gaseous CH2NH2, name: aminomethyl radical | r²SCAN-D4//ωB97X-D3(BJ) (remark: this method's mean absolute error is over its lab check's limit; the ion is at best metastable) | adiabatic electron affinity -0.74 eV
gaseous MoO(NEt2), name: (diethylamido)oxomolybdenum | ωB97M-V//ωB97X-D3(BJ) (remark: not checked against measurements) | adiabatic electron affinity 0.85 eV
gaseous SnH3(NiPr2), name: (diisopropylamido)trihydridotin | r²SCAN-D4//ωB97X-D3(BJ) (remark: not checked against measurements; the ion is at best metastable) | adiabatic electron affinity -0.03 eV | vertical detachment energy of the anion 1.21 eV
gaseous SeCl3, name: selenium trichloride | ωB97M-V//ωB97X-D3(BJ) | adiabatic electron affinity 3.98 eV
gaseous Mo(CO)(PMe3), name: carbonyl(trimethylphosphine)molybdenum | r²SCAN-D4//ωB97X-D3(BJ) (remark: not checked against measurements; a ground state's spin is unsure) | adiabatic electron affinity 0.62 eV | vertical detachment energy of the anion 0.64 eV
gaseous AlEtCl2, name: dichloro(ethyl)aluminium | PBE0-D3(BJ)//ωB97X-D3(BJ) (remark: not checked against measurements) | adiabatic electron affinity 0.92 eV | vertical detachment energy of the anion 1.99 eV
gaseous ZnMe(CH2Ph), name: (benzyl)(methyl)zinc | r²SCAN-D4//ωB97X-D3(BJ) (remark: not checked against measurements; the ion is at best metastable) | adiabatic electron affinity -0.02 eV | vertical detachment energy of the anion 0.66 eV
gaseous tBu-amd, name: the neutral radical of the N,N'-di-tert-butylacetamidinato ligand | PBE0-D3(BJ)//ωB97X-D3(BJ) (remark: this method's mean absolute error is over its lab check's limit) | adiabatic electron affinity 1.87 eV
gaseous Mo(OH)4, name: tetrahydroxomolybdenum | CCSD(T)//ωB97X-D3(BJ) (remark: not checked against measurements; a ground state's spin is unsure) | adiabatic electron affinity 0.91 eV | vertical detachment energy of the anion 2.18 eV
gaseous YF, name: yttrium monofluoride | CCSD(T)//ωB97X-D3(BJ) (remark: not checked against measurements; more diffuse functions might bind the anion more) | adiabatic electron affinity 0.25 eV | vertical detachment energy of the anion 0.28 eV
gaseous Zr(NMe2)(OH)2, name: (dimethylamido)dihydroxozirconium | r²SCAN-D4//ωB97X-D3(BJ) (remark: not checked against measurements; more diffuse functions might bind the anion more) | adiabatic electron affinity 0.12 eV | vertical detachment energy of the anion 0.11 eV
gaseous SiF4(NMe3), name: tetrafluoro(trimethylamine)silicon | r²SCAN-D4//ωB97X-D3(BJ) (remark: not checked against measurements; the ion is at best metastable; a dipole-bound anion wouldn't show in this basis) | EA (adiabatic, anion made up of loosely associated fragments) -0.62 eV